DFT results

KNaO4S (#156), electrons as charge carriers by r²SCAN + SOC -> thermoelectric power (TEP) at 600 K with doping of 1e+18 per cubic centimetre -507 μV/K, thermoelectric power (TEP) at 600 K with doping of 1e+19 per cubic centimetre -311 μV/K, thermoelectric power (TEP) at 600 K with doping of 1e+20 per cubic centimetre -134 μV/K
GaS5ScSr2 (#36), electrons as charge carriers by HSE06 + SOC -> thermoelectric power (TEP) at 600 K with doping of 1e+18 per cubic centimetre -565 μV/K, thermoelectric power (TEP) at 600 K with doping of 1e+19 per cubic centimetre -369 μV/K, thermoelectric power (TEP) at 600 K with doping of 1e+20 per cubic centimetre -190 μV/K, thermoelectric power (TEP) at 600 K with doping of 1e+21 per cubic centimetre -53 μV/K
cesium hafnium iodide (#225), electrons as charge carriers by r²SCAN + SOC -> thermoelectric power (TEP) at 600 K with doping of 1e+18 per cubic centimetre -733 μV/K, thermoelectric power (TEP) at 600 K with doping of 1e+19 per cubic centimetre -534 μV/K, thermoelectric power (TEP) at 600 K with doping of 1e+20 per cubic centimetre -336 μV/K, thermoelectric power (TEP) at 600 K with doping of 1e+21 per cubic centimetre -136 μV/K
Al4Sb3As (P-43m), holes by r²SCAN + SOC (remark: The undoped crystal's own electrons and holes change the coefficient by 10 μV/K or more up to 10¹⁸ per cm³ at 900 K, and the second set's often at heavier doping and lower temperature too. Those values hang on the gap, and on giving electrons and holes the same relaxation time. r2SCAN usually makes a gap too narrow. HSE06 gives these bands a gap of 1.23 eV) -> thermoelectric power (TEP) at 600 K with doping of 1e+18 per cubic centimetre 546 μV/K, thermoelectric power (TEP) at 600 K with doping of 1e+19 per cubic centimetre 350 μV/K, thermoelectric power (TEP) at 600 K with doping of 1e+20 per cubic centimetre 173 μV/K, thermoelectric power (TEP) at 600 K with doping of 1e+21 per cubic centimetre 67 μV/K
BiO7Y3 (#63), holes by r²SCAN + SOC -> thermoelectric power (TEP) at 600 K with doping of 1e+18 per cubic centimetre 692 μV/K, thermoelectric power (TEP) at 600 K with doping of 1e+19 per cubic centimetre 494 μV/K, thermoelectric power (TEP) at 600 K with doping of 1e+20 per cubic centimetre 299 μV/K, thermoelectric power (TEP) at 600 K with doping of 1e+21 per cubic centimetre 126 μV/K
MoSeS (P-6m2), holes by r²SCAN + SOC (remark: The undoped crystal's own electrons and holes change the coefficient by 10 μV/K or more up to 10¹⁸ per cm³ at 600 K and up to 10¹⁹ at 900 K, and the second set's often at heavier doping and lower temperature too. Those values hang on the gap, and on giving electrons and holes the same relaxation time. r2SCAN usually makes a gap too narrow. HSE06 gives these bands a gap of 0.97 eV) -> thermoelectric power (TEP) at 600 K with doping of 1e+18 per cubic centimetre 529 μV/K, thermoelectric power (TEP) at 600 K with doping of 1e+19 per cubic centimetre 406 μV/K, thermoelectric power (TEP) at 600 K with doping of 1e+20 per cubic centimetre 224 μV/K, thermoelectric power (TEP) at 600 K with doping of 1e+21 per cubic centimetre 84 μV/K
Cl8Hg2PdRb2 (#12), holes by HSE06 + SOC -> thermoelectric power (TEP) at 600 K with doping of 1e+18 per cubic centimetre 722 μV/K, thermoelectric power (TEP) at 600 K with doping of 1e+19 per cubic centimetre 524 μV/K, thermoelectric power (TEP) at 600 K with doping of 1e+20 per cubic centimetre 324 μV/K, thermoelectric power (TEP) at 600 K with doping of 1e+21 per cubic centimetre 118 μV/K
Zn4OF6 (P42/nmc), electrons by r²SCAN + SOC -> thermoelectric power (TEP) at 600 K with doping of 1e+18 per cubic centimetre -466 μV/K, thermoelectric power (TEP) at 600 K with doping of 1e+19 per cubic centimetre -272 μV/K, thermoelectric power (TEP) at 600 K with doping of 1e+20 per cubic centimetre -105 μV/K
O6Si2Zr (#15), holes by r²SCAN + SOC -> thermoelectric power (TEP) at 600 K with doping of 1e+18 per cubic centimetre 801 μV/K, thermoelectric power (TEP) at 600 K with doping of 1e+19 per cubic centimetre 603 μV/K, thermoelectric power (TEP) at 600 K with doping of 1e+20 per cubic centimetre 405 μV/K, thermoelectric power (TEP) at 600 K with doping of 1e+21 per cubic centimetre 210 μV/K
ordered Hg0.5Cd0.5Te (#8), electrons as charge carriers by HSE06 + SOC -> thermoelectric power (TEP) at 600 K with doping of 1e+18 per cubic centimetre -213 μV/K, thermoelectric power (TEP) at 600 K with doping of 1e+19 per cubic centimetre -83 μV/K
AlAs2Li3Mo2O14 (#2), electrons as charge carriers by HSE06 + SOC -> thermoelectric power (TEP) at 600 K with doping of 1e+18 per cubic centimetre -764 μV/K, thermoelectric power (TEP) at 600 K with doping of 1e+19 per cubic centimetre -565 μV/K, thermoelectric power (TEP) at 600 K with doping of 1e+20 per cubic centimetre -367 μV/K, thermoelectric power (TEP) at 600 K with doping of 1e+21 per cubic centimetre -171 μV/K
Bi2O2S (P-3m1), holes by r²SCAN + SOC -> thermoelectric power (TEP) at 600 K with doping of 1e+18 per cubic centimetre 738 μV/K, thermoelectric power (TEP) at 600 K with doping of 1e+19 per cubic centimetre 540 μV/K, thermoelectric power (TEP) at 600 K with doping of 1e+20 per cubic centimetre 344 μV/K, thermoelectric power (TEP) at 600 K with doping of 1e+21 per cubic centimetre 160 μV/K
orthorhombic silicon diphosphide (#55), holes by r²SCAN + SOC -> thermoelectric power (TEP) at 600 K with doping of 1e+18 per cubic centimetre 645 μV/K, thermoelectric power (TEP) at 600 K with doping of 1e+19 per cubic centimetre 447 μV/K, thermoelectric power (TEP) at 600 K with doping of 1e+20 per cubic centimetre 254 μV/K, thermoelectric power (TEP) at 600 K with doping of 1e+21 per cubic centimetre 90 μV/K
In3AlF6 (Fmmm), holes by r²SCAN + SOC (remark: The undoped crystal's own electrons and holes change the coefficient by 10 μV/K or more up to 10¹⁸ per cm³ at 900 K, and the second set's often at heavier doping and lower temperature too. Those values hang on the gap, and on giving electrons and holes the same relaxation time. r2SCAN usually makes a gap too narrow. HSE06 gives these bands a gap of 1.75 eV) -> thermoelectric power (TEP) at 600 K with doping of 1e+18 per cubic centimetre 627 μV/K, thermoelectric power (TEP) at 600 K with doping of 1e+19 per cubic centimetre 429 μV/K, thermoelectric power (TEP) at 600 K with doping of 1e+20 per cubic centimetre 234 μV/K, thermoelectric power (TEP) at 600 K with doping of 1e+21 per cubic centimetre 76 μV/K
Zn2InPN4 (Pmn21), holes by r²SCAN + SOC -> thermoelectric power (TEP) at 600 K with doping of 1e+18 per cubic centimetre 684 μV/K, thermoelectric power (TEP) at 600 K with doping of 1e+19 per cubic centimetre 486 μV/K, thermoelectric power (TEP) at 600 K with doping of 1e+20 per cubic centimetre 290 μV/K, thermoelectric power (TEP) at 600 K with doping of 1e+21 per cubic centimetre 110 μV/K
Ag2AlBO4 (#82), holes by r²SCAN + SOC (remark: The undoped crystal's own electrons and holes change the coefficient by 10 μV/K or more up to 10¹⁸ per cm³ at 900 K, and the second set's often at heavier doping and lower temperature too. Those values hang on the gap, and on giving electrons and holes the same relaxation time. r2SCAN usually makes a gap too narrow. HSE06 gives these bands a gap of 2.44 eV; The holes are so heavy that they may hop rather than move in bands, which the calculation assumes) -> thermoelectric power (TEP) at 600 K with doping of 1e+18 per cubic centimetre 866 μV/K, thermoelectric power (TEP) at 600 K with doping of 1e+19 per cubic centimetre 668 μV/K, thermoelectric power (TEP) at 600 K with doping of 1e+20 per cubic centimetre 469 μV/K, thermoelectric power (TEP) at 600 K with doping of 1e+21 per cubic centimetre 269 μV/K
CrMg3N4 (#31), holes by HSE06 + SOC -> thermoelectric power (TEP) at 600 K with doping of 1e+18 per cubic centimetre 759 μV/K, thermoelectric power (TEP) at 600 K with doping of 1e+19 per cubic centimetre 561 μV/K, thermoelectric power (TEP) at 600 K with doping of 1e+20 per cubic centimetre 365 μV/K, thermoelectric power (TEP) at 600 K with doping of 1e+21 per cubic centimetre 183 μV/K
KYTe2 (R-3m), electrons by HSE06 + SOC -> thermoelectric power (TEP) at 600 K with doping of 1e+18 per cubic centimetre -621 μV/K, thermoelectric power (TEP) at 600 K with doping of 1e+19 per cubic centimetre -424 μV/K, thermoelectric power (TEP) at 600 K with doping of 1e+20 per cubic centimetre -232 μV/K, thermoelectric power (TEP) at 600 K with doping of 1e+21 per cubic centimetre -83 μV/K
κ-aluminum fluoride, holes by HSE06 + SOC -> thermoelectric power (TEP) at 600 K with doping of 1e+18 per cubic centimetre 814 μV/K, thermoelectric power (TEP) at 600 K with doping of 1e+19 per cubic centimetre 616 μV/K, thermoelectric power (TEP) at 600 K with doping of 1e+20 per cubic centimetre 418 μV/K, thermoelectric power (TEP) at 600 K with doping of 1e+21 per cubic centimetre 220 μV/K
Ti9SnO20 (C2/m), holes by HSE06 + SOC -> thermoelectric power (TEP) at 600 K with doping of 1e+18 per cubic centimetre 660 μV/K, thermoelectric power (TEP) at 600 K with doping of 1e+19 per cubic centimetre 462 μV/K, thermoelectric power (TEP) at 600 K with doping of 1e+20 per cubic centimetre 266 μV/K, thermoelectric power (TEP) at 600 K with doping of 1e+21 per cubic centimetre 94 μV/K
InO6Sr2Ta (#14), holes by r²SCAN + SOC -> thermoelectric power (TEP) at 600 K with doping of 1e+18 per cubic centimetre 831 μV/K, thermoelectric power (TEP) at 600 K with doping of 1e+19 per cubic centimetre 632 μV/K, thermoelectric power (TEP) at 600 K with doping of 1e+20 per cubic centimetre 434 μV/K, thermoelectric power (TEP) at 600 K with doping of 1e+21 per cubic centimetre 239 μV/K
B4ReTh (#65), holes by HSE06 + SOC -> thermoelectric power (TEP) at 600 K with doping of 1e+18 per cubic centimetre -8 μV/K, thermoelectric power (TEP) at 600 K with doping of 1e+19 per cubic centimetre -8 μV/K, thermoelectric power (TEP) at 600 K with doping of 1e+20 per cubic centimetre -9 μV/K, thermoelectric power (TEP) at 600 K with doping of 1e+21 per cubic centimetre -10 μV/K
BaAl4O7 (C2/c), electrons by r²SCAN + SOC -> thermoelectric power (TEP) at 600 K with doping of 1e+18 per cubic centimetre -476 μV/K, thermoelectric power (TEP) at 600 K with doping of 1e+19 per cubic centimetre -281 μV/K, thermoelectric power (TEP) at 600 K with doping of 1e+20 per cubic centimetre -112 μV/K
K4PbO4 (P-1), electrons by HSE06 + SOC -> thermoelectric power (TEP) at 600 K with doping of 1e+18 per cubic centimetre -506 μV/K, thermoelectric power (TEP) at 600 K with doping of 1e+19 per cubic centimetre -311 μV/K, thermoelectric power (TEP) at 600 K with doping of 1e+20 per cubic centimetre -134 μV/K